According to r2SCAN, Ca_Al–V_Al in wurtzite aluminum nitride (M_tot = 1 μ_B at q = -1, M_tot = 2 μ_B at q = -2, metastable state at q = -2) (remark: the spin is unsure; a lower electronic state was found; the pair isn't bound at some charges; from an extrapolated curve; such barriers missed their lab check, and real ones can be far lower) has a classical capture barrier from the configuration-coordinate curves (electron capture at charge -1) of 0.01 eV and a classical capture barrier from the configuration-coordinate curves (hole capture at charge -2) of 1.56 eV.
According to HISS, Bi_Si–C_Si in diamond cubic silicon (space group No. 227) (spin magnetic moments of 1 and 0 μB in charge states 0 and -1, respectively) (remark: such barriers missed their lab check, and real ones can be far lower) has a classical capture barrier from the configuration-coordinate curves (electron capture at charge 0) of 0.00 eV, a Marcus capture barrier (electron capture at charge 0) of 0.00 eV and a Marcus capture barrier (hole capture at charge -1) of 2.08 eV.
According to DD-r2SCAN, the point defect As_Ga in zinc blende gallium(III) phosphide (spin magnetic moments of 0 and 1 μB in charge states +2 and +1, respectively) (remark: the same atoms are lower as another defect; from an extrapolated curve; such barriers missed their lab check, and real ones can be far lower) has a classical capture barrier from the configuration-coordinate curves (electron capture at charge +2) of 2.37 eV.
At the HISS level, the point defect Cr_La in hexagonal lanthana (space group No. 164) (spin magnetic moments of 5 and 4 μB in charge states -2 and -3, respectively) (remark: one charge is never the lowest (negative U); the spin is unsure; it has rearranged away from the named sites; such barriers missed their lab check, and real ones can be far lower) shows a classical capture barrier from the configuration-coordinate curves (electron capture at charge -2) of 0.09 eV.
At the r2SCAN level, the point defect Y_Zr in ordered Hf₀.₅Zr₀.₅O₂ (space group No. 7) (spin magnetic moments of 2 and 1 μB in charge states +1 and 0, respectively) (remark: the same atoms are lower as another defect; one charge would lose its carrier to a band; the host also self-traps holes; from an extrapolated curve; such barriers missed their lab check, and real ones can be far lower) shows a classical capture barrier from the configuration-coordinate curves (hole capture at charge 0) of 0.24 eV and a Marcus capture barrier (hole capture at charge 0) of 0.25 eV.
At the HSE06 level, the point defect Nᵢ in alpha-aluminum oxide (spin magnetic moments of 2 and 1 μB in charge states +1 and 0, respectively) (remark: the same atoms are lower as another defect; such barriers missed their lab check, and real ones can be far lower) shows a classical capture barrier from the configuration-coordinate curves (hole capture at charge 0) of 0.22 eV and a Marcus capture barrier (hole capture at charge 0) of 0.07 eV.
At the HISS level, N on C's site next to a vacancy of C in C (space group Fd-3m) (net spin 2 μB at charge -1 and 1 μB at charge -2) (remark: from an extrapolated curve; such barriers missed their lab check, and real ones can be far lower) shows a classical capture barrier from the configuration-coordinate curves (electron capture at charge -1) of 0.48 eV.
At the r2SCAN level, Al_Si–Hᵢ in 4H-silicon carbide (Si(k) site, total magnetization 1 μ_B (q = -1) and 0 μ_B (q = -2)) (remark: one charge is never the lowest (negative U); the pair isn't bound at some charges; such barriers missed their lab check, and real ones can be far lower) shows a classical capture barrier from the configuration-coordinate curves (electron capture at charge -1) of 0.15 eV, a Marcus capture barrier (electron capture at charge -1) of 0.20 eV and a Marcus capture barrier (hole capture at charge -2) of 0.13 eV.